First-principles data

* Cu2Li2N2Sr (space group I4_1/amd): r2SCAN shifted to the HSE06 gap zero-frequency electronic refractive index 2.96, ε∞ 8.75, refractive index at 589 nm 2.89, long-wavelength birefringence 0.544, optical anisotropy Δn (589 nm) 0.307, direct absorption edge (α = 1 μm⁻¹) 1.12 eV
* Na3Sb2ScTe6 (space group C2/m): r2SCAN+rVV10 shifted to the HSE06 gap zero-frequency electronic refractive index 3.51, ε∞ 12.3, refractive index at 589 nm 4.30, long-wavelength birefringence 0.653, optical anisotropy Δn (589 nm) 0.922, direct absorption edge (α = 1 μm⁻¹) 1.80 eV
* C11H23Cl2NSi2Ti (space group P-1): r2SCAN+rVV10 shifted to the HSE06 gap zero-frequency electronic refractive index 1.74, ε∞ 3.02, refractive index at 589 nm 1.78, long-wavelength birefringence 0.046, optical anisotropy Δn (589 nm) 0.058, reciprocal dispersive power 22
* Ra2Se4Zr (space group I4/mmm): r2SCAN+rVV10 shifted to the HSE06 gap zero-frequency electronic refractive index 2.72, ε∞ 7.37, refractive index at 589 nm 3.32, long-wavelength birefringence 0.119, optical anisotropy Δn (589 nm) 0.149, direct absorption edge (α = 1 μm⁻¹) 1.21 eV
* Ho2K3PrTe6 (space group C2/m): r2SCAN+rVV10 shifted to the HSE06 gap zero-frequency electronic refractive index 2.50, ε∞ 6.24, refractive index at 589 nm 2.80, long-wavelength birefringence 0.179, optical anisotropy Δn (589 nm) 0.326, direct absorption edge (α = 1 μm⁻¹) 2.79 eV
* inverse spinel Al2NiO4 (space group Imma): r2SCAN+U shifted to the HSE06 gap zero-frequency electronic refractive index 1.80, ε∞ 3.23, refractive index at 589 nm 1.82, long-wavelength birefringence 0.008, optical anisotropy Δn (589 nm) 0.008, reciprocal dispersive power 54 [experiment: Al2NiO4 (Fd-3m): refractive index = 1.875 (at 589 nm)]
* Cs2Eu(CO3)2 (space group R-3m): r2SCAN shifted to the HSE06 gap zero-frequency electronic refractive index 1.66, ε∞ 2.76, refractive index at 589 nm 1.69, long-wavelength birefringence 0.125, optical anisotropy Δn (589 nm) 0.131, reciprocal dispersive power 24
* Ca4PbPo5 (space group I4/mmm): r2SCAN+rVV10 shifted to the HSE06 gap zero-frequency electronic refractive index 3.22, ε∞ 10.3, refractive index at 589 nm 2.70, long-wavelength birefringence 0.455, optical anisotropy Δn (589 nm) 0.513, direct absorption edge (α = 1 μm⁻¹) 1.31 eV
* BCaMnO4 (space group Pnma): r2SCAN+U shifted to the HSE06 gap zero-frequency electronic refractive index 1.88, ε∞ 3.52, refractive index at 589 nm 1.92, long-wavelength birefringence 0.140, optical anisotropy Δn (589 nm) 0.160, reciprocal dispersive power 27
* F8La2Pb (space group C2/m): r2SCAN shifted to the HSE06 gap zero-frequency electronic refractive index 1.69, ε∞ 2.87, refractive index at 589 nm 1.71, long-wavelength birefringence 0.029, optical anisotropy Δn (589 nm) 0.029, reciprocal dispersive power 59
* Ag3PaCl8 (space group C222): r2SCAN+rVV10 shifted to the HSE06 gap zero-frequency electronic refractive index 1.93, ε∞ 3.74, refractive index at 589 nm 2.00, long-wavelength birefringence 0.032, optical anisotropy Δn (589 nm) 0.039, direct absorption edge (α = 1 μm⁻¹) 2.88 eV
* In3UCl7 (space group Cm): r2SCAN+U shifted to the HSE06 gap zero-frequency electronic refractive index 2.00, ε∞ 3.98, refractive index at 589 nm 2.12, long-wavelength birefringence 0.099, optical anisotropy Δn (589 nm) 0.141, direct absorption edge (α = 1 μm⁻¹) 2.49 eV